Computed values

r2SCAN gives Mg solute at the (10-12)[1-210] symmetrical tilt grain boundary in hcp Ru (substituting for Ru 1.3 Å from the boundary plane, one solute atom per 0.69 nm²) (remark: this method missed its lab check) a segregation energy relative to a substitutional site in bulk Ru (negative = favorable segregation) of -0.37 eV.